r2SCAN+SOC predicts that the (10-10) surface plane of Y<sub>2</sub>RuIn<sub>3</sub> (P6<sub>3</sub>/mmc) (10.0 Å film) has a density of states N(E) averaged over approximately E<sub>F</sub> ± 0.2 eV of 0.695 states/eV per atom.
DFT-HSE06 predicts that Hf<sub>5</sub>Nb<sub>4</sub>C<sub>6</sub> (P1) has a theoretical band gap of 0.00 eV.
DFT-r2SCAN gives the point defect Zr<sub>Ta</sub> (next to 4 Mo and 10 Ta) in Ta<sub>5</sub>Mo<sub>2</sub> (R-3m) (5% Zr) a density of states N(E) averaged over approximately E<sub>F</sub> ± 0.4 eV of 0.912 states/eV per atom.
DFT-r2SCAN predicts that ordered Mg<sub>0.4</sub>Cd<sub>0.6</sub>Se<sub>0.1</sub>S<sub>0.3</sub>Te<sub>0.6</sub> (C2) has a m<sub>e</sub>* of 0.18 m_e.
DFT-HSE06 predicts that La4Cu8Ge2SbP5 (Fmm2) has a mean atomic volume of 17.8 A^3/atom.
AM05 gives Al substituting for Sn in Mn3SnGe2 (P6/mmm) (1 in 6) a density of states N(E) averaged over approximately E<sub>F</sub> ± 0.4 eV of 0.659 states/eV per atom, a spin polarization ratio near the Fermi energy of -9.52 %, a net spin magnetic moment per cell of 35.4 Bohr magnetons and a largest local magnetic moment (spin contribution) of 2.285 Bohr magnetons.
HSE06@PBE gives an isolated sheet of ordered In<sub>0.5</sub>Ga<sub>0.5</sub>S<sub>0.5</sub>Se<sub>0.5</sub> (Cm) (1 layer) an electron affinity (EA) of 3.35 eV.
DFT-HSE06 predicts that the point defect Sc<sub>Ga</sub>[0] in ScZrCu<sub>4</sub>Ga<sub>2</sub> (P-6m2) (32-atom cell, from the pure elements) (remark: doubtful: it includes the strain energy of another functional's geometry) has an E<sub>form</sub> of 1.54 eV.